- [NbOF3(OH)(H2O)]⁻ dissolved in water, distorted octahedral, singlet: ωB97M-V/SMD//B3LYP-D4 with no outer waters minimum Nb–F Wiberg bond order 0.57, largest Wiberg index of any bond between niobium and fluorine 0.59, Nb–oxo Wiberg bond index 1.77, niobium–hydroxo Wiberg bond order (WBO) 0.80, Wiberg bond index (WBI) of the Nb–water bond 0.15